Computed values

Sc2MgGa2 [P4/mbm, tetragonal], relaxed using the r2SCAN functional
functional: HSE06
mean Fermi velocity: 4.85 ×10⁵ m/s

clean Ru(0001) surface, reaction AlMe3 → AlMe2* + Me* (AlMe3 = trimethylaluminium) at a full inhibitor layer of bis(dimethylamino)dimethylsilane (bound by SiMe2(NMe2)2 → SiC6H17N2* + ½ H2; 1.9 per nm²), A = 1.57 nm², P = 10 Pa
functional: transition-state theory on optB88-vdW//r2SCAN+rVV10
remark: not checked against measurements; from a constrained structure, not a true saddle; the inhibitors move aside, over an unknown barrier; the top may be a constrained point on the way into the layer; with estimated vibrations
log10 of the rate constant of the reaction from the adsorbed state in s⁻¹ (250 °C): 4.2

alpha-Al2O3 [R-3c], Hf on Al's site, charge -1, atom: Al with 3 O at 1.81 Å, 2.7 Å from the defect
functional: r2SCAN
Bader charge of Al (ground state): 2.23 e
change in the Bader charge of Al (from the perfect crystal): -0.28 e

rutile GeO2, gallium substitutional on germanium, charge -1, atom: O with 2 Ge at 1.85 Å and 1 Ga at 1.94 Å, 1.9 Å from the defect
functional: r2SCAN ΔSCF
remark: such values missed their lab check
core-level O 1s binding-energy shift (relative to the perfect crystal): -0.76 eV
initial-state part of the O 1s shift (relative to the perfect crystal): -0.85 eV
final-state (screening) part of the O 1s shift (relative to the perfect crystal): 0.09 eV

clean W(110) surface, HfCl4 adsorbed on a full inhibitor layer of 1,3-dimethylimidazol-2-ylidene (bound by IMe → C5H7N2* + ½ H2; 3.4 per nm²), 1.48 nm² surface unit cell
functional: rev-vdW-DF2//r2SCAN+rVV10
remark: not checked against measurements
molecular adsorption energy (negative if bound): -0.59 eV

the gas-phase reaction ZnF(OH) → Zn(OH) + F
functional: a collision-limit estimate on r2SCAN-D4//PBE0-D3(BJ)
remark: not checked against measurements
log10 of an upper bound on the high-pressure rate constant in s⁻¹ (200 °C): -38.9
log10 of an upper bound on the high-pressure rate constant in s⁻¹ (300 °C): -29.2
log10 of an upper bound on the high-pressure rate constant in s⁻¹ (400 °C): -22.3

amorphous InGaZnO4 with a low mass density of 4.75 g cm⁻³, Ga atom (bonded to 4 O; 3.33 Å from the defect) at an O vacancy (charge +2; the missing O was bonded to 1 In, 1 Ga and 1 Zn; nearest metals Zn at 2.0 Å, In at 2.3 Å, Ga at 2.9 Å, Zn at 3.2 Å and Ga at 3.3 Å)
functional: LAK on r2SCAN geometries
remark: such values missed their lab check; a learned potential made the glass
quadrupole coupling C_Q of ⁷¹Ga: 13.6 MHz

amorphous In-Ga-O with In:Ga = 2:1, O atom (bonded to 1 In and 2 Ga at 1.81 to 2.19 Å), melt-quench model no. 1, without defects
functional: r2SCAN with semicore states
remark: such values missed their lab check; a learned potential made the glass; the sign means little, as η is near 1
quadrupole coupling C_Q of ¹⁷O: -3.85 MHz

reaction BCl(OH2)⁺(g) → BCl⁺(g) + H2O(g)
functional: ωB97M-V//ωB97X-D3(BJ)
remark: not checked against measurements
dissociation energy at 0 K: 2.65 eV

zinc blende CdS, tin substitutional on cadmium
functional: HSE06
remark: a charge may not be stable
transition level above valence band (+2/+1): 1.47 eV
transition level below conduction band (+2/+1): 0.64 eV
transition level above valence band (+1/0): 1.54 eV
transition level below conduction band (+1/0): 0.57 eV

free-standing HfO2 slab (parent phase: monoclinic P21/c, orientation: (100), cation layers: 6), 2 O replaced by 2 F apiece on each surface per 27 Å² cell
functional: r2SCAN+rVV10
remark: not checked against measurements
mean bond length of F bound to 2 cations (at the surface): 2.13 Å
mean Bader charge of F bound to 2 cations (at the surface): -0.74 e
mean bond length of O bound to 4 cations (at the surface): 2.19 Å
mean Bader charge of O bound to 4 cations (at the surface): -1.34 e

gas-phase dissociation SiHEt2 → SiEt2 + H
functional: B2GP-PLYP-D3(BJ)//ωB97X-D3(BJ)
remark: not checked against measurements
bond dissociation energy at 0 K: 2.80 eV